First-principles data

We ran PBEsol+DMFT on triclinic C14H16Cu2N8S4 (P-1) (at 2 GPa) (remark: doubtful: the differences between the cells may be largely numerical noise or rounding) and found that its mass enhancement m*/m is 1.058.
We ran r2SCAN meta-GGA on tetragonal MgHg2ZnTe4 (P-4m2) (uniaxial strain ε = +1% along [001]) and found that its V/N is 33.3 Å³ per atom.
When tetragonal W3CrO12 (I4mm) (keeping the W3MoO12 lattice) is calculated with r2SCAN meta-GGA, the nearest-neighbor distance averaged over all atoms is 1.794 Å and the average distance from the Cr site to its 5 nearest neighbors is 1.804 Å.
We ran HSE06 hybrid DFT on rhombohedral ZnSnSe3 (R-3) (remark: doubtful: it relaxed to a cell whose proportions differ from the given one's by over 8%) and found that its calculated smallest valence-to-conduction band gap at the same k-point is 1.356 eV and its hole conductivity effective mass (directional harmonic mean) is 0.415 mₑ.
When trigonal InGaAl2N4 (P3m1) is calculated with GGA-PBEsol (remark: doubtful), the static dielectric constant ε0 is 10.5.
We ran HLE17 on tetragonal BeGa2Te4 (I-4) ((001) biaxial strain, ε∥ = +2%, ε⊥ = 0) and found that its hole conductivity effective mass (directional harmonic mean) is 0.342 mₑ.
We ran HSE06 hybrid DFT on tetragonal K2ZnCdAs2 (P-4m2) and found that its heat of formation is -0.49 eV per atom.
When cubic MnZn12 (Im-3) is calculated with HSE12s, the density of states within about 0.4 eV of the Fermi energy is 0.282 states/eV per atom, the spin polarization near the Fermi level is -4.21 % and the largest local spin magnetic moment μ_spin is 4.263 μ_B.